First-principles data

Q: What does PBE+D3(BJ) give for NbMoS₃Se [No. 156]?
A: The lattice constant a is 3.250 Å and the lattice constant c is 12.16 Å.

Task: estimate the GGA-PBE result for substitutional Na on the Li site (Na_Li) in lithium hydride [No. 225] (1 in 27).
Answer: lattice constant a 4.059 Å, mean distance from the doped site to its 6 nearest neighbours 2.157 Å and change in volume per atom 2.859 %

Q: What does LDA give for RhCuAl₄ [No. 97]?
A: The lattice constant a is 5.944 Å, the lattice constant c is 4.948 Å, the density is 5.213 g/cm³, the mean distance to the nearest neighbour is 2.521 Å and the shortest distance between two atoms is 2.474 Å.

Q: What does GGA-PBEsol give for HfSi₃O₈ [No. 5]?
A: The lattice constant a is 7.480 Å, the lattice constant b is 7.627 Å and the lattice constant c is 7.527 Å.

Q: What does GGA-PBE give for Sc4In3N7 [R-3m]?
A: The lattice constant a is 3.257 Å and the lattice constant c is 55.63 Å.

Q: What does GGA-PBEsol give for substitutional Fe on the Ni site (Fe_Ni) in CoNi₂Si₆ [No. 164] (25% Fe)?
A: The lattice constant a is 3.768 Å, the lattice constant c is 9.291 Å, the mean distance from the doped site to its 8 nearest neighbours is 2.300 Å and the change in volume per atom is -0.272 %.

Task: estimate the GGA-PBE result for HfSnSi₂O₈ [No. 119].
Answer: lattice constant a 6.608 Å, lattice constant c 6.055 Å, density 6.046 g/cm³, mean distance to the nearest neighbour 1.724 Å and mean distance from Hf to its 8 nearest neighbours 2.190 Å

Task: estimate the GGA-PBEsol result for a slab model of the (010) surface of GaAl₂P₃ (about 12 Å thick ({110} on the underlying cubic axes)).
Answer: lattice constant a 3.861 Å, lattice constant b 5.455 Å, mean distance to the nearest neighbour 2.344 Å and height between the outermost atoms 10.07 Å